Computed values

Within optB88-vdW, HfZrI4Cl2 (space group C2) (+1% biaxial strain in the (001) plane) is found to have a strain energy E_s of 0.819 meV per atom and a mean in-plane stress σ_∥ (positive = tensile) of 0.363 GPa.
ordered Mg0.5Cd0.5S (space group P4/mmm) was studied in DFT-r2SCAN, where its atomic volume equals 19 Å3/atom.
Ba5 Mg1 S1 Te5 (space group Cm) was studied in AM05 (remark: doubtful: it includes the strain energy of another functional's geometry), where its ΔH_f equals -1.7 eV atom⁻¹.
Within DFT-HSE06, Cl2 F1 H1 K1 V1 (space group Pmmm) is found to have a calculated band-gap energy of 0.0 eV.
Al1 Ga2 N4 Sc1 (space group Pmm2) was studied in HSE06+BSE, where its R(589 nm) equals 18.22 % and its RI at 589 nm equals 2.490.
Within DFT-PBEsol, Bi1 In1 O8 Ta2 (space group I-4) (at the lattice parameters of InBiV2O8) is found to have an effective mass of electrons of 0.86 m0.
Mn4P2O9 (space group Pnma) was studied in DFT-r2SCAN, where its density ρ equals 3.675 g cm⁻³, its nearest-neighbor distance averaged over all atoms equals 1.693 Å, its lattice constant a equals 8.786 Å, its cell parameter along the b axis equals 6.428 Å, its cell length c equals 13.62 Å and its average distance from the Mn site to its 5 nearest neighbors equals 2.136 Å.
Ge1 Mg2 O4 (space group P-3m1) was studied in rigid-ion Morse (force field), where its elastic modulus C44 equals 53.79 GPa, its Poisson's ratio (Voigt–Reuss–Hill average) equals 0.307, its polycrystalline longitudinal sound velocity equals 6.684 km s⁻¹, its transverse acoustic velocity v_T in polycrystalline form equals 3.529 km s⁻¹ and its Debye temperature from elastic wave velocities equals 521.8 K. In experiments on Ge1 Mg2 O4 (olivine structure, Pnma), the longitudinal speed of sound is 7.4 km/s (polycrystal, bulk density 4.028 g/cm3) and the transverse speed of sound is 4.16 km/s (polycrystal, bulk density 4.038 g/cm3).